Crystal & System & Functional & Remark & Mean effective coordination number (ECoN) of Dy & Mean Dy bond distance [Å] & Mean Dy Bader charge [e] & Dy–Dy nearest-neighbour separation [Å] & Minimum Dy–oxygen vacancy separation [Å] & Change in bond vectors far from the dopant atoms (mean) [Å] \\
\hline
a free-standing (001) film of 6 cation layers cut from polar orthorhombic (Pca21) HfO2 & polar axis c, 1×2 cell, with 2 × (OH⁻ added on the positive face and H⁺ added on the negative face), doped with 2 Dy for Hf and 1 O vacancy per 52 Å² cell, dopants in the outermost cation layer at the polarization's negative face & r2SCAN+rVV10 & not checked against measurements & 5.35 & 2.232 & 2.12 & 5.18 & 2.13 & 0.01 \\